DFT results

1. reaction Ti(N(CH3)2)3Cp(g) + 2 SiH4(g) → TiSi2(s) + CpH(g) + 3 CH3NCH2(g) + 5 H2(g): r²SCAN+rVV10//rev-vdW-DF2 (remark: this method missed its lab check, putting depositions too far uphill) reaction energy (electronic) 4.53 eV, Gibbs free energy of reaction at 200 °C and 1 bar partial pressure of each gas 0.09 eV, Gibbs free energy of reaction at 300 °C and 1 bar partial pressure of each gas -0.71 eV, Gibbs free energy of reaction at 400 °C and 1 bar partial pressure of each gas -1.52 eV
2. reaction SiH3Cl* → SiH3* + Cl* on Si-terminated NbSi2(10-12) precovered with 7.8 CH3O per nm², 1.53 nm² cell: harmonic transition-state theory on optB88-vdW//rev-vdW-DF2 (remark: the same calculation in rev-vdW-DF2 missed its lab check on clean surfaces' barriers; the surface itself rearranges; the layer rearranges into a higher form than its reference, and a lower one may exist; the saddle has no imaginary mode on a rigid slab; the barrier may be too low, as DFT didn't follow the whole path) log10 kb (s⁻¹ per site, unit coverages) at 300 °C -0.1